| Crystal | Space group | Case | Method | Computed lowest direct band-gap energy E_dir [eV] |
|---|---|---|---|---|
| rhombohedral Ge4Si3Zr | R3m, #160 | - | mBEEF | 0.862 |
| Ag2HgSnS3Se | Cm | +2% uniaxial strain along [010], other dimensions held | r2SCAN+SOC | 0.178 |
| orthorhombic ordered NaTa0.5Nb0.5O3 | Imm2, #44 | - | SOGGA | 2.165 |
| PbSi5 | C2/m | +2.4% biaxial strain in the (001) plane, other dimensions held | B3PW91 | 1.066 |